Calculations on AgNbO3 (P4mm) with DFT (PBEsol) yield an energy at which optical absorption first reaches 10 per micrometre of 2.599 eV, a R(589 nm) of 25.28 %, a refractive index n (λ = 589 nm) of 3.013, an extinction coefficient k at 589 nm of 0.159, a refractive index n (λ = 193 nm) of 1.512 and an extinction coefficient k at 193 nm of 1.309.

With DFT-LDA, we obtain for L12 Cu3Ag an isotropic aggregate VP of 4.930 km/s, an aggregate shear-wave velocity VS of 2.336 km/s and an elastic-constant Debye temperature TD of 339.6 K.

Calculations on monoclinic ordered BeBr1.5I0.5 (Cm, no. 8) with HSE06+D3 yield a calculated lowest direct band-gap energy E_dir of 6.191 eV.

With DFT-LDA, we obtain for trigonal ordered AlAs0.25Sb0.75 (P3m1, no. 156) a K0 of 60 GPa.

With r2SCAN meta-GGA, we obtain for rhombohedral AlCuSr2 (R3m, no. 160) (same cell size and shape as Sr2PtAl) an electronic density of states near the Fermi level (within about 0.2 eV) of 0.908 states/eV per atom and a ⟨vF⟩ of 3.340 10⁵ m/s.

With HSE06 hybrid DFT, we obtain for tetragonal Ir2LuB2N (I4/mmm, no. 139) a calculated energy gap of 0.0 eV.

With MS0, we obtain for Bi2O2Se (I4/mmm) a calculated lowest direct band-gap energy E_dir of 1.635 eV.

Calculations on trigonal Si3Ge2Sn (P3m1, no. 156) (-1.6% strain applied along the [0001] axis) with SCAN+rVV10 yield a cell volume per atom of 23 Å³ per atom.

With DFT (PBEsol), we obtain for BaLaCd2Sn2 (P-3m1) a cell volume per atom of 30 Å³ per atom.

With r2SCAN+D3(BJ), we obtain for rhombohedral PtSnHfSe6 (R3, no. 146) (under 1.5 GPa) (remark: without LO-TO splitting) a maximum zone-center phonon frequency (no LO-TO splitting) of 233 1/cm.

With DFT (PBEsol), we obtain for tetragonal GaZn2LiSe4 (I-42m, no. 121) (remark: without LO-TO splitting) a maximum zone-center phonon frequency (no LO-TO splitting) of 370 1/cm.

Calculations on Sn3C2Ge (Imm2) with r2SCAN meta-GGA yield a density of 6.382 g cm⁻³, a mean NN distance of 2.267 Å, a lattice parameter a of 3.793 Å, a b of 11.47 Å, a cell parameter along the c axis of 5.415 Å and a Sn-site bond distance averaged over the first neighbor shell of 2.237 Å.